{"formula": "GeSi2", "sg": "Imm2, orthorhombic", "case": "at 1 GPa", "xc": "r²SCANh", "calculated band-gap energy [eV]": 1.19}